| crystal | symmetry | case | method | remark | surface energy γ [J/m2] |
|---|---|---|---|---|---|
| W₃Nb | Fm-3m | (110) face, 9.0 Å thick film | HSE | doubtful: it includes the strain energy of another functional's geometry | 3.45 |